Calculated properties

Q: What does HSE give for an As dangling bond (backed by two Ga and one In) with added OH near the interface of Al2O3 on In0.5Ga0.5As(110) (interface 1 (upper (110) face of In0.5Ga0.5As under Al2O3), 0.6 Å into In0.5Ga0.5As) (remark: one site in one model; shallow levels aren't counted; a lower structure may be missing; the passivant doesn't stay bonded at the defect; the defect moves or rebonds away from this site; its depth differs with its charge)?
A: The lowest-energy charge state with the Fermi level at the In0.5Ga0.5As valence band edge is -1 e and the equilibrium charge state with EF at the conduction band edge of In0.5Ga0.5As is -2 e.